DFT results

PBEsol predicts that monoclinic RbGeBrI2 (space group Cm, #8) (remark: without LO-TO splitting) has a highest-frequency Γ mode without LO–TO splitting of 162 1/cm.
rSCAN predicts that monoclinic CoNi3Si4 (space group Pm, #6) (ε_biax = +4.5% in the (010) plane) has an electronic density of states near the Fermi level (within about 0.2 eV) of 0.347 states/eV per atom.
PBE gives Pb2ScNbO6 (space group P4/mmm) a V/N of 13.9 Å^3/atom.
HSE06@PBE gives tetragonal Au2IBr (space group I41md, #109) a computed direct band gap of 2.542 eV.
PBE gives a two-dimensional (2D) nanosheet of GaS (gallium(II) sulfide) a VBM depth below vacuum of 6.22 eV.
PBE gives rhombohedral WMn (space group R-3m, #166) (remark: not the ground state) a V/N of 14.2 Å^3/atom.
LDA+SOC gives trigonal InGa3Se3S (space group P3m1, #156) a computed E_g of 0.46 eV.
GW (G₀W₀@PBE) gives trigonal CaZnO2 (space group P3m1, #156) a computed direct band gap of 2.873 eV.
PBEsol predicts that rhombohedral PbZnSSe (space group R3m, #160) has an E_f of -0.46 eV per atom.
PBE predicts that TiSiC2 (space group Pm) has a unit cell dimension a of 5.678 angstrom, a unit-cell parameter b of 3.212 angstrom, a unit-cell parameter c of 12.97 angstrom, a ρ of 3.510 g/cm3, a mean NN distance of 1.935 angstrom and an angle between the a and c axes of the conventional cell of 90.41 degrees.
PBEsol predicts that hexagonal ThRh2 (space group P63/mmc, #194) (remark: without LO-TO splitting) has a highest-frequency Γ mode without LO–TO splitting of 155 1/cm.
PBE gives cubic ScS (scandium monosulfide) (space group Fm-3m, #225) (with the lattice vectors of SmS) an electronic density of states near the Fermi level (within about 0.2 eV) of 0.829 states/eV per atom and an average v_F of 4.997 10⁵ m/s.